Q: What does TASK give for V_O near the orthorhombic Hf0.5Zr0.5O2(100)/amorphous Al2O3 interface (3.4 Å into the amorphous Al2O3 from interface 1, at a site bonded to 3 Al) (remark: one site in one model; a metastable level in HSE06; the same calculation in HSE06 missed its lab check)?
A: The (+1/0) charge transition level above the VBM of orthorhombic Hf0.5Zr0.5O2 is 3.63 eV.